First-principles data

When H(i) migration in nickel monoaluminide (No. 221) is calculated with PBEsol on rescaled r2SCAN geometries (remark: not checked against measurements), the classical energy barrier to three-dimensional migration (no ZPE) is 0.56 eV and the migration energy Em for three-dimensional diffusion including r2SCAN ZPE is 0.56 eV.
When H(i) migration in Ni2Al3 (No. 164) is calculated with r2SCAN+rVV10 on rescaled r2SCAN geometries (remark: not checked against measurements), the classical energy barrier to three-dimensional migration (no ZPE) is 0.67 eV and the migration energy Em for three-dimensional diffusion including r2SCAN ZPE is 0.64 eV.